{"formula": "H₂O₂-mediated Sc–O bond scission in the Sc₂O₃ model cluster Sc(OH)₂(H₂O)-OSc(OH)₂(H₂O) in water without cleavage of the etchant's O–O bond", "case": "1 M etchant, 3 more waters treated explicitly, bond from the metal to the incoming group forms first", "xc": "B3LYP-D4/C-PCM", "remark": "this method missed its lab check; the metal has fewer neighbors than in many solids, so may react far more easily than its film; the metal may hold too few waters; ωB97M-V's barriers on metals are below measured ones; forms with a further bridge, which can be much lower, were left out", "G(top) − G(bottom) at 25 °C for the two points that set the ωB97M-V barrier [kJ mol⁻¹]": 44.9}
{"formula": "splitting of Si(CH₃)(OH)₂–OSi(OH)₃ (a cluster mimicking low-k organosilica) at the Si–O bond by H₃PO₄ and H₃O⁺ acting together in water", "case": "associative mechanism, 3 additional explicit waters, preformed etchant complex at 1 mol/L", "xc": "B3LYP-D4/C-PCM", "remark": "this method missed its lab check", "G(top) − G(bottom) at 25 °C for the two points that set the ωB97M-V barrier [kJ mol⁻¹]": 63.5}